DFT results

According to DFT (r2SCAN), TiTaV2Ge2 (titanium tantalum vanadium germanide) in P4mm has a heat of formation of -0.55 eV atom⁻¹.
At the hybrid DFT (HSE06) level, ordered Hf0.5Zr0.5Nb2N in P2_1/m (periodic 2/2 multilayer) shows a density of states N(E) averaged over approximately EF ± 0.4 eV of 0.574 states/eV per atom.
At the DFT (r2SCAN) level, Sc3Pt2 in P-3m1 shows a lattice parameter a of 4.565 Å, a length of lattice vector c of 5.621 Å, a mass density of 8.593 g/cm3, an average nearest-neighbor distance ⟨dNN⟩ of 2.770 Å and a mean bond length at the Pt site for 8-fold coordination of 2.806 Å.
According to MS-PBEl, SiGeSe2S2 in P21 (2 + 2 superlattice) (remark: doubtful: it includes the strain energy of another functional's geometry) has a heat of formation of -0.42 eV atom⁻¹.